We ran TASK on V_O–H complex near the a-HfO₂/a-In₂O₃ interface (at a depth of 5.4 Å in amorphous HfO₂ from interface 1) (remark: one site in one model; one charge is only metastable; the passivant doesn't stay bonded at the defect; includes a wider rearrangement of the stack; the same calculation in HSE06 missed its lab check) and found that its transition level above valence band of amorphous In2O3 (+3/+1) is 2.74 eV.